First-principles data

crystal	symmetry	functional	highest hole effective mass in any crystal direction [mₑ]	hole density-of-states effective mass [mₑ]	energy separation between the highest and second-highest valence bands at the VBM k-point [eV]	minimum splitting between the top two valence bands near the VBM [eV]
double perovskite Ba2NbO6Sc	Fm-3m	r2SCAN	2.08	6.97	0.00	0.00